First-principles data

a free-standing (0001) film of 7 cation layers cut from wurtzite (P63mc) ZnO, 2×2 cell, with 2 × (OH⁻ added on the positive face and H⁺ added on the negative face), doped with 1 Mg for Zn per 36 Å² cell, dopants in the outermost cation layer at the polarization's negative face
functional: PBEsol on r²SCAN+rVV10 geometries
remark: not checked against measurements
solution energy (taking up rock-salt MgO and giving off wurtzite ZnO): 0.230 eV per Mg